DFT results

Compound; Symmetry; Case; Method; Remark; Lowest optical phonon at the zone centre (negative if imaginary) [cm⁻¹]
intermetallic Be₂RuPt; P4/mmm; under an applied pressure of 8 GPa; PW91; -; 113.5
1T-PtSe₂; P3̄m1; uniaxially strained by +1.2% along [11̄00]; PBE+D3(BJ); -; 155.7
KNbSe₂ (potassium niobium selenide); P6₃/mmc; -2% (0001) biaxial strain; PBE; -; 38.03
WSnO4; P4/mmm; -; MACE-MPA-0 (machine-learned potential); -; -112.1
Cu3Au-type ZrIr₃; -; -; PBEsol; -; 142.6
CdI2-type HfS₂; -; -; MACE-MPA-0+D3(BJ) (machine-learned potential); -; 174.2
double perovskite Cs₂CuBiCl₆; -; under an applied pressure of 2 GPa; SevenNet-l3i5 (machine-learned potential); -; 38.50
SnGe₂O₆; C2; -; MACE-MPA-0 (machine-learned potential); -; 95.67
ScSbSTe₂; -; freestanding sheet; PBE; -; 52.20
CuPt-ordered InGaSb₂; -; ε_biax = -2.25% in the (0001) plane, all other strains zero; PET-OMat-S (machine-learned potential); -; 29.59
CdCoO₂ (cadmium cobalt oxide); P4̄m2; -; PBEsol; not the ground state; 89.93
InAlO3; R-3c; on the lattice of YAlO3; PBE; -; -126.8